Calculated properties

Q: What does rev-vdW-DF2 give for PF3 adsorbed on Ru(0001) precovered with 5.7 CO per nm² (1.59 nm² cell) (remark: this method missed its lab check on clean surfaces; the clean surface's cell may differ in width)?
A: The ΔE_ads relative to the clean surface (positive = weaker adsorption) is 0.11 eV.

Q: What does rev-vdW-DF2 give for IrH(PF3)4 adsorbed on Ir(111) precovered with 5.0 O per nm² (1.61 nm² cell) (remark: this method missed its lab check on clean surfaces; an adsorbed state may be short-lived)?
A: The ΔE_ads relative to the clean surface (positive = weaker adsorption) is -0.03 eV.

Task: estimate the RPBE//rev-vdW-DF2 result for Zn(C2H5)2 on F/Mo(110) at an F precoverage of 10.7 atoms/nm² (surface cell area 1.12 nm²) (remark: the same calculation in rev-vdW-DF2 missed its lab check on clean surfaces; the layer rearranges into a higher form than its reference, and a lower one may exist; an adsorbed state may be short-lived; it may split as it lands; the layer has a lower arrangement that the search missed).
Answer: ΔE_ads relative to the clean surface (positive = weaker adsorption) 0.40 eV